Computed values

RPBE ΔSCF on r²SCAN+rVV10 geometries run on Ru(0001) with a quarter monolayer of atomic oxygen adsorbed at hcp hollows in a (2×2) arrangement, C atom (bonded to 3 H and C; 2.4 Å above the adsorbate-free surface's top heavy atom) of intact adsorbed Si(OEt)4, surface concentration Γ = 0.99 nm⁻² (remark: its lab check passed, but had no case like this; the hole is probably overscreened in this small cell) finished: BE(C 1s) relative to the Fermi edge with single-line experimental calibration = 284.88 eV
HSE06 ΔSCF on r²SCAN+rVV10 geometries run on hydroxylated α-cristobalite SiO2(101) (single silanols, 4.9 OH/nm²), C atom (bonded to 3 H and Al; one of 5 alike) of intact adsorbed Al2Me6, surface concentration Γ = 0.61 nm⁻² (remark: its lab check passed, but had no case like this; partly dissociated, with a bond stretched by over 18%) finished: C 1s XPS binding energy referred to the vacuum level of the surface before adsorption and calibrated to a single measured peak = 288.73 eV
PBEsol ΔSCF on r²SCAN+rVV10 geometries run on hydroxylated monoclinic HfO2 (-111) facet with 2.3 terminal OH and 2.3 μ-OH groups per nm², C atom (bonded to 3 H and Ga; C-Ga 1.97 Å) of intact adsorbed GaMe3, surface concentration Γ = 0.76 nm⁻² (remark: its lab check passed, but had no case like this) finished: C 1s XPS binding energy referred to the vacuum level of the surface before adsorption and calibrated to a single measured peak = 288.40 eV
PBEsol ΔSCF on r²SCAN+rVV10 geometries run on bare C54-TiSi2(001), C atom (bonded to 3 H and C; 2.7 Å above the adsorbate-free surface's top heavy atom) of intact adsorbed AlEt3, coverage 0.64 per nm² (remark: its lab check passed, but had no case like this; the thin slab distorts; the surface is metastable, as it has a lower form) finished: BE(C 1s) relative to the Fermi edge with single-line experimental calibration = 284.94 eV
r²SCAN ΔSCF on r²SCAN+rVV10 geometries run on adsorbate-free Ir (111) facet, C atom (bonded to 3 H and N; one of 2 alike) of intact adsorbed HNMe2, surface concentration Γ = 0.98 nm⁻² (remark: its lab check passed, but had no case like this) finished: BE(C 1s) relative to the Fermi edge with single-line experimental calibration = 285.38 eV
PBEsol ΔSCF on r²SCAN+rVV10 geometries run on bare α-Al2O3(0001), C atom (in C4H12NSi; bonded to 3 H and Si; one of 2 alike) of reacted SiMe2(NMe2)2 (split into C4H12NSi (on Al and O) and C2H6N (on Al)), coverage 0.73 per nm² (remark: its lab check passed, but had no case like this; other products may be lower) finished: C 1s XPS binding energy referred to the vacuum level of the surface before adsorption and calibrated to a single measured peak = 289.08 eV
PBEsol ΔSCF on r²SCAN+rVV10 geometries run on Mo(110), with half a layer of O in threefold hollows (2×1), C atom (bonded to 2 H, C and I) of intact adsorbed EtI, coverage 0.89 per nm² (remark: its lab check passed, but had no case like this) finished: BE(C 1s) relative to the Fermi edge with single-line experimental calibration = 284.65 eV